Calculations on a hafnium-site vacancy (V(Hf)) in hafnium zirconate (HfZrO4) (space group Pc) (polar orthorhombic phase, alternating Hf/Zr (001) layers, charge state -2) with DFT (r2SCAN) (remark: such values missed their lab check, which had only other elements) yield a defect-induced change in the 3d binding energy of one zirconium atom 3.3 Å from the center of the defect (initial-state model, relative to the perfect crystal) of -0.50 eV, an initial-state chemical shift of the zirconium 3d binding energy, referenced to the perfect host, for the atom with the 3rd highest value among 3 distinct kinds located 3.4 Å from the centre of the defect of -0.64 eV, a zirconium 3d initial-state chemical shift in binding energy, referenced to the perfect lattice, for the atom with the 2nd highest value among 3 distinct kinds lying 3.4 Å from the centre of the defect of -0.45 eV and an initial-state Zr 3d core-level binding-energy shift relative to the perfect crystal (single atom 3.4 Å from the defect center, highest value among 3 inequivalent sites at that distance) of -0.23 eV.

With DFT (r2SCAN), we obtain for silicon on the zirconium site adjacent to an oxygen-site vacancy (Si(Zr)–V(O)) in monoclinic zirconium oxide (space group P21/c) (net charge +2, at one O lattice position having 4 Zr atoms 2.15 to 2.27 Å away and another having 3 Zr atoms 2.05 to 2.16 Å away) (remark: such values missed their lab check, which had only other elements) a defect-induced change in the 3d binding energy of one zirconium atom 2.3 Å from the center of the defect (initial-state model, relative to the perfect crystal) of 0.52 eV, a defect-induced change in the 3d binding energy of one zirconium atom 2.9 Å from the center of the defect (initial-state model, relative to the perfect crystal) of 0.19 eV, a defect-induced change in the 3d binding energy of one zirconium atom 3.2 Å from the center of the defect (initial-state model, relative to the perfect crystal) of 0.31 eV, a defect-induced change in the 3d binding energy of one zirconium atom 3.4 Å from the center of the defect (initial-state model, relative to the perfect crystal) of 0.60 eV and a defect-induced change in the 3d binding energy of one zirconium atom 4.7 Å from the center of the defect (initial-state model, relative to the perfect crystal) of 0.64 eV.

Calculations on an oxygen-site vacancy adjacent to an oxygen-site vacancy (V(O)–V(O)) in zircon (ZrSiO4) (defect charge of 0) with DFT (r2SCAN) (remark: such values missed their lab check, which had only other elements) yield a defect-induced change in the 3d binding energy of one zirconium atom 1.9 Å from the center of the defect (initial-state model, relative to the perfect crystal) of -0.73 eV and a Zr 3d ΔBE (initial state, defective minus perfect crystal, 2-atom average at 3.4 Å from the defect center) of -0.07 eV.